Simulation summary

We ran DFT (PBEsol) on Rh₃Pt₃Au₂Zn₄ (I4/mmm) ([001] axis strained uniaxially by -2.4%) and found that its cell volume per atom is 14.2 Å³/atom.
We ran optPBE-vdW on Ta₈Ag (I4/mmm) and found that its DOS within ~0.2 eV of EF is 0.922 states/eV per atom.
We ran TASK on Zn₂HgSbI₃ (Pm) and found that its hole effective mass mh* harmonically averaged over directions is 0.263 m_0.
We ran PET-MAD-S 1.6 (machine-learned potential) on ordered In₀.₅Al₀.₅N (P4̄m2) (at a pressure of 1.5 GPa) and found that its cell volume per atom is 12.7 Å³/atom.
When omega-phase Ti ([0001] axis strained uniaxially by +0.75%) is calculated with DFT (PBEsol), the DOS within ~0.2 eV of EF is 0.993 states/eV per atom, the mean Fermi speed is 2.378 10⁵ m/s, the E_strained − E_unstrained is 0.664 meV/atom and the longitudinal stress in uniaxial tension (+) or compression (−) is 1.751 GPa.
When AgGaSeTe (Cc) is calculated with HLE17, the CBM effective mass is 0.12 m_0.
We ran EAM (force field) on Pt₂Co₃ (R3̄m) (remark: without LO-TO splitting) and found that its highest-frequency Γ mode without LO–TO splitting is 279 cm^-1.
We ran DFT (PBEsol) on CrCu₅ (P4/mmm) (lattice parameters set to CrNi₅ values) and found that its lowest Γ-point phonon frequency excluding acoustic modes (imaginary reported as negative) is 114.2 cm^-1.
When NiAu (R-3m) is calculated with r2SCAN+rVV10, the DOS within ~0.4 eV of EF is 0.763 states/eV per atom, the spin polarization near the Fermi level is -61.45 % and the maximum local spin moment is 0.838 μB.
We ran DFT (PBEsol) on ordered InAs₀.₂₅P₀.₇₅ (Pm3̄m) and found that its cell volume per atom is 20.9 Å³/atom.
We ran HSE06 hybrid DFT on Nb₅Mo (Cmmm) and found that its lowest Γ-point phonon frequency excluding acoustic modes (imaginary reported as negative) is 117.2 cm^-1.
When WV₂TaC₄ (Pmm2) is calculated with WC, the DOS within ~0.2 eV of EF is 0.474 states/eV per atom.